Calculated properties

Formula & Space group & Method & Result \\
\hline
orthorhombic Al2CoTi8 & Immm, #71 & DFT-r2SCAN & number of electrons in occupied 3d states per Ti atom 2.9; mean energy of the filled titanium 3d states measured from the Fermi level -1.46 eV; number of electrons in occupied 3d states per Co atom 7.8; mean energy of the filled cobalt 3d states measured from the Fermi level -2.64 eV; number of electrons in occupied 3p states per Al atom 2.7; mean energy of the filled aluminum 3p states measured from the Fermi level -2.40 eV \\
tetragonal InIr4La2Ge3 & P-4m2, #115 & DFT-r2SCAN & number of electrons in occupied 4p states per Ge atom 2.8; mean energy of the filled germanium 4p states measured from the Fermi level -3.94 eV \\
cubic Rh2Yb & Fd-3m, #227 & DFT-r2SCAN & number of electrons in occupied 5d states per Yb atom 1.9; mean energy of the filled ytterbium 5d states measured from the Fermi level -2.57 eV; number of electrons in occupied 4f states per Yb atom 13.5; mean energy of the filled ytterbium 4f states measured from the Fermi level -0.95 eV; number of electrons in occupied 4d states per Rh atom 8.3; mean energy of the filled rhodium 4d states measured from the Fermi level -2.43 eV \\
monoclinic V5Ca3O12 & C2/c, #15 & r2SCAN+U & number of electrons in occupied 3d states per V atom 3.1; centroid of the occupied V 3d PDOS (E_VBM = 0) -3.75 eV; number of electrons in occupied 2p states per O atom 5.0; centroid of the occupied O 2p PDOS (E_VBM = 0) -4.71 eV \\
Y3GaN2 & P63/mmc & DFT-r2SCAN & number of electrons in occupied 2p states per N atom 4.1; mean energy of the filled nitrogen 2p states measured from the Fermi level -3.37 eV \\
orthorhombic Ga5Pd6Mn & Cmmm, #65 & DFT-r2SCAN & number of electrons in occupied 3d states per Mn atom 5.4; mean energy of the filled manganese 3d states measured from the Fermi level -3.49 eV; number of electrons in occupied 4d states per Pd atom 9.3; mean energy of the filled palladium 4d states measured from the Fermi level -3.71 eV; number of electrons in occupied 4s states per Ga atom 1.1; mean energy of the filled gallium 4s states measured from the Fermi level -7.64 eV \\
tetragonal Ga4Sc3Ca & P4/mmm, #123 & DFT-r2SCAN & number of electrons in occupied 3d states per Sc atom 1.9; mean energy of the filled scandium 3d states measured from the Fermi level -1.85 eV; number of electrons in occupied 4s states per Ga atom 1.3; mean energy of the filled gallium 4s states measured from the Fermi level -6.48 eV; number of electrons in occupied 4p states per Ga atom 2.5; mean energy of the filled gallium 4p states measured from the Fermi level -2.37 eV \\
triclinic Li4Ni2H3P4O16 & P1, #1 & r2SCAN+U & number of electrons in occupied 3d states per Ni atom 8.1; centroid of the occupied Ni 3d PDOS (E_VBM = 0) -2.59 eV; number of electrons in occupied 1s states per H atom 0.3; centroid of the occupied H 1s PDOS (E_VBM = 0) -8.02 eV; number of electrons in occupied 3p states per P atom 1.1; centroid of the occupied P 3p PDOS (E_VBM = 0) -5.15 eV \\
trigonal FeMn2BaH8 & P-3, #147 & DFT-r2SCAN & number of electrons in occupied 1s states per H atom 1.4; centroid of the occupied H 1s PDOS (E_VBM = 0) -3.92 eV \\
trigonal MnAgCsCl6 & P312, #149 & r2SCAN+U+rVV10 & number of electrons in occupied 3p states per Cl atom 5.5; centroid of the occupied Cl 3p PDOS (E_VBM = 0) -2.25 eV \\
LaAu3(CN)6·3H2O & P63/mcm & r2SCAN+rVV10 & number of electrons in occupied 1s states per H atom 0.4; centroid of the occupied H 1s PDOS (E_VBM = 0) -8.42 eV \\
orthorhombic LiKCs2Te2 & Ibam, #72 & r2SCAN+rVV10 & number of electrons in occupied 5p states per Te atom 5.3; centroid of the occupied Te 5p PDOS (E_VBM = 0) -0.61 eV \\
monoclinic Hf2Sc2N3 & C2/m, #12 & DFT-r2SCAN & number of electrons in occupied 3d states per Sc atom 1.7; mean energy of the filled scandium 3d states measured from the Fermi level -3.01 eV; number of electrons in occupied 5d states per Hf atom 2.5; mean energy of the filled hafnium 5d states measured from the Fermi level -3.19 eV; number of electrons in occupied 2p states per N atom 4.2; mean energy of the filled nitrogen 2p states measured from the Fermi level -4.77 eV \\
AuCrO4 & P21/m & r2SCAN+U & number of electrons in occupied 5d states per Au atom 9.0; centroid of the occupied Au 5d PDOS (E_VBM = 0) -3.75 eV; number of electrons in occupied 3d states per Cr atom 3.9; centroid of the occupied Cr 3d PDOS (E_VBM = 0) -5.07 eV; number of electrons in occupied 2p states per O atom 4.7; centroid of the occupied O 2p PDOS (E_VBM = 0) -4.30 eV \\
rhombohedral Al7Mg2Sr3 & R-3m, #166 & DFT-r2SCAN & number of electrons in occupied 3p states per Al atom 2.7; mean energy of the filled aluminum 3p states measured from the Fermi level -2.60 eV \\
monoclinic TaYbSr2O6 & P21/c, #14 & DFT-r2SCAN & number of electrons in occupied 2p states per O atom 5.1; centroid of the occupied O 2p PDOS (E_VBM = 0) -2.33 eV \\
triclinic CdPbGe2Cl8 & P-1, #2 & r2SCAN+rVV10 & number of electrons in occupied 6s states per Pb atom 2.0; centroid of the occupied Pb 6s PDOS (E_VBM = 0) -6.31 eV; number of electrons in occupied 6p states per Pb atom 1.2; number of electrons in occupied 4d states per Cd atom 10; centroid of the occupied Cd 4d PDOS (E_VBM = 0) -7.44 eV; number of electrons in occupied 4s states per Ge atom 1.9 \\
tetragonal TiGdGe & I4/mmm, #139 & DFT-r2SCAN & number of electrons in occupied 5d states per Gd atom 2.2; mean energy of the filled gadolinium 5d states measured from the Fermi level -1.82 eV; number of electrons in occupied 4f states per Gd atom 7.0; mean energy of the filled gadolinium 4f states measured from the Fermi level -5.13 eV; number of electrons in occupied 3d states per Ti atom 2.8; mean energy of the filled titanium 3d states measured from the Fermi level -1.44 eV \\
hexagonal RuV3Ti2 & P63/mmc, #194 & DFT-r2SCAN & number of electrons in occupied 3d states per Ti atom 2.8; mean energy of the filled titanium 3d states measured from the Fermi level -1.20 eV; number of electrons in occupied 3d states per V atom 4.0; mean energy of the filled vanadium 3d states measured from the Fermi level -1.52 eV; number of electrons in occupied 4d states per Ru atom 7.4; mean energy of the filled ruthenium 4d states measured from the Fermi level -3.12 eV \\
tetragonal CrPtGeO6 & P42nm, #102 & DFT-r2SCAN & number of electrons in occupied 4p states per Ge atom 0.9; centroid of the occupied Ge 4p PDOS (E_VBM = 0) -6.17 eV; number of electrons in occupied 2p states per O atom 4.9; centroid of the occupied O 2p PDOS (E_VBM = 0) -4.28 eV \\
BiAlAsO6 & P-31c & DFT-r2SCAN & number of electrons in occupied 4s states per As atom 0.7; mean energy of the filled arsenic 4s states measured from the Fermi level -9.97 eV; number of electrons in occupied 4p states per As atom 1.2; mean energy of the filled arsenic 4p states measured from the Fermi level -6.07 eV; number of electrons in occupied 2p states per O atom 5.0; mean energy of the filled oxygen 2p states measured from the Fermi level -3.43 eV \\
PuMnRuSi2 & I-4m2 & DFT-r2SCAN & number of electrons in occupied 4d states per Ru atom 7.5; mean energy of the filled ruthenium 4d states measured from the Fermi level -2.52 eV; number of electrons in occupied 3p states per Si atom 2.8; mean energy of the filled silicon 3p states measured from the Fermi level -3.30 eV \\
monoclinic AlMg3Ba & P21/m, #11 & DFT-r2SCAN & number of electrons in occupied 5p states per Ba atom 6.0; mean energy of the filled barium 5p states measured from the Fermi level -14.04 eV; number of electrons in occupied 3p states per Al atom 3.8; mean energy of the filled aluminum 3p states measured from the Fermi level -1.79 eV \\
monoclinic CoAcN3 & C2/m, #12 & DFT-r2SCAN & number of electrons in occupied 3d states per Co atom 7.5; centroid of the occupied Co 3d PDOS (E_VBM = 0) -2.06 eV; number of electrons in occupied 6d states per Ac atom 1.4; centroid of the occupied Ac 6d PDOS (E_VBM = 0) -3.38 eV; number of electrons in occupied 5f states per Ac atom 0.4; centroid of the occupied Ac 5f PDOS (E_VBM = 0) -3.23 eV \\
monoclinic MnNa2I2Cl2 & C2/m, #12 & r2SCAN+U+rVV10 & number of electrons in occupied 3d states per Mn atom 5.2; centroid of the occupied Mn 3d PDOS (E_VBM = 0) -3.37 eV; number of electrons in occupied 5p states per I atom 5.6; centroid of the occupied I 5p PDOS (E_VBM = 0) -1.28 eV; number of electrons in occupied 3p states per Cl atom 5.7; centroid of the occupied Cl 3p PDOS (E_VBM = 0) -2.41 eV \\
monoclinic Sc6Sb2Te3Se & C2/m, #12 & DFT-r2SCAN & number of electrons in occupied 3d states per Sc atom 1.9; mean energy of the filled scandium 3d states measured from the Fermi level -2.80 eV; number of electrons in occupied 5s states per Sb atom 1.6; mean energy of the filled antimony 5s states measured from the Fermi level -10.15 eV; number of electrons in occupied 5p states per Sb atom 4.0; mean energy of the filled antimony 5p states measured from the Fermi level -3.19 eV \\
Sr2CoGaO5 & Cmc21 & r2SCAN+U & number of electrons in occupied 3d states per Co atom 6.9; centroid of the occupied Co 3d PDOS (E_VBM = 0) -4.27 eV; number of electrons in occupied 4s states per Ga atom 0.5; centroid of the occupied Ga 4s PDOS (E_VBM = 0) -5.54 eV; number of electrons in occupied 4p states per Ga atom 0.8; centroid of the occupied Ga 4p PDOS (E_VBM = 0) -3.48 eV \\
monoclinic RuTl2Na3O6 & C2/m, #12 & DFT-r2SCAN & number of electrons in occupied 6s states per Tl atom 1.1; mean energy of the filled thallium 6s states measured from the Fermi level -5.86 eV; number of electrons in occupied 6p states per Tl atom 0.7; mean energy of the filled thallium 6p states measured from the Fermi level -4.87 eV; number of electrons in occupied 4d states per Ru atom 6.0; mean energy of the filled ruthenium 4d states measured from the Fermi level -3.57 eV \\
tetragonal Sn4Au3AgBa2 & P-4m2, #115 & DFT-r2SCAN & number of electrons in occupied 5p states per Ba atom 6.0; mean energy of the filled barium 5p states measured from the Fermi level -13.67 eV; number of electrons in occupied 4d states per Ag atom 9.8; mean energy of the filled silver 4d states measured from the Fermi level -4.96 eV; number of electrons in occupied 5d states per Au atom 9.7; mean energy of the filled gold 5d states measured from the Fermi level -4.83 eV \\
cubic GaZnAg2 & Fm-3m, #225 & DFT-r2SCAN & number of electrons in occupied 4d states per Ag atom 9.8; mean energy of the filled silver 4d states measured from the Fermi level -5.70 eV; number of electrons in occupied 3d states per Zn atom 10; mean energy of the filled zinc 3d states measured from the Fermi level -8.11 eV; number of electrons in occupied 4s states per Ga atom 1.5; mean energy of the filled gallium 4s states measured from the Fermi level -6.79 eV \\
monoclinic TaAg7S6 & Cm, #8 & DFT-r2SCAN & number of electrons in occupied 4d states per Ag atom 9.8; centroid of the occupied Ag 4d PDOS (E_VBM = 0) -3.57 eV; number of electrons in occupied 5d states per Ta atom 3.7; number of electrons in occupied 3p states per S atom 4.8; centroid of the occupied S 3p PDOS (E_VBM = 0) -3.05 eV \\
triclinic C18H14FNO3S & P-1, #2 & r2SCAN+rVV10 & number of electrons in occupied 2p states per N atom 3.9; centroid of the occupied N 2p PDOS (E_VBM = 0) -5.45 eV; number of electrons in occupied 3p states per S atom 1.6; centroid of the occupied S 3p PDOS (E_VBM = 0) -7.82 eV; number of electrons in occupied 2p states per F atom 5.2; centroid of the occupied F 2p PDOS (E_VBM = 0) -6.23 eV \\